First-principles data

Formula & Space group & Case & Theory & Volume [Å³/atom] \\
\hline
In3GaAs2Sb2 & R3m & -1% uniaxial strain along [11-20] & PBE & 31.3 \\